First-principles data

a regular Si-Ge bond near the interface of SiO2 on Ge(001) (0.2 Å into the amorphous SiO2 from interface 2, total charge 0, reaction: Si-Ge + HF → Si-F + H-Ge) was studied in HSE (remark: one path at one site in one model; an end point may not be fully relaxed; the path dips below its start; not checked against measurements), where its energy of the initial state relative to the neutral site alone and HF in the gas equals -0.06 eV.
Within HSE, O vacancy in the vicinity of the a-SiO$_{2}$/a-Al$_{2}$O$_{3}$ interface (0.9 Å into the amorphous SiO2 from interface 1, total charge 0, reaction: Si-Si + HF → Si-F + H-Si) (remark: one path at one site in one model; not checked against measurements) is found to have an energy of the initial state relative to the neutral site alone and HF in the gas of -0.16 eV, an energy of the transition state relative to the neutral site alone and HF in the gas of 1.78 eV and an energy of the final state relative to the neutral site alone and HF in the gas of -0.08 eV.
Within HSE, V_O near the interfaces of a HfO$_{2}$/SiO$_{2}$ bilayer on Si(110) (0.5 Å into the amorphous SiO2 from interface 1, the upper (110) face of Si against SiO2, total charge 0, reaction: Si-Si + HF → Si-F + H-Si) (remark: one path at one site in one model; not checked against measurements) is found to have an energy of the initial state relative to the neutral site alone and HF in the gas of 1.31 eV, an energy of the transition state relative to the neutral site alone and HF in the gas of 1.59 eV and an energy of the final state relative to the neutral site alone and HF in the gas of -0.94 eV.
Within RPBE, a regular Si-Si bond near the SiO$_{2}$/Si(001) interface (model 2) (1.9 Å into the Si from interface 1, total charge 0, reaction: Si-Si + HF → Si-F + H-Si) (remark: one path at one site in one model; an end point may not be fully relaxed; the reactants have a lower arrangement; not checked against measurements) is found to have an energy of the initial state relative to the neutral site alone and HF in the gas of 0.45 eV.
a non-defective Hf–O bond near the amorphous HfO$_{2}$/1L-MoS$_{2}$ interface (2.1 Å into the amorphous HfO2 from interface 1, total charge 0, reaction: Hf-O + HF → Hf-F + H-O) was studied in HISS (remark: one path at one site in one model; the start was held apart, and is no minimum; not checked against measurements), where its energy of the initial state relative to the neutral site alone and HF in the gas equals 0.49 eV.
Within HSE, an O vacancy near the interface of SiO$_{2}$ on Si$_{0.5}$Ge$_{0.5}$(001) strained to Si (5.7 Å into the amorphous SiO2 from interface 1, total charge 0, reaction: Si-Si + HF → Si-F + H-Si) (remark: one path at one site in one model; the reactants have a lower arrangement; not checked against measurements) is found to have an energy of the initial state relative to the neutral site alone and HF in the gas of 0.17 eV.
Within RPBE, an intact Si–Si bond near the interface between SiO$_{2}$ and relaxed Si$_{0.25}$Ge$_{0.75}$(001) (0.7 Å into the Si0.25Ge0.75 from interface 2, total charge 0, reaction: Si-Si + HF → Si-F + H-Si) (remark: one path at one site in one model; an end point may not be fully relaxed; not checked against measurements) is found to have an energy of the initial state relative to the neutral site alone and HF in the gas of 0.34 eV, an energy of the transition state relative to the neutral site alone and HF in the gas of 1.96 eV and an energy of the final state relative to the neutral site alone and HF in the gas of 0.44 eV.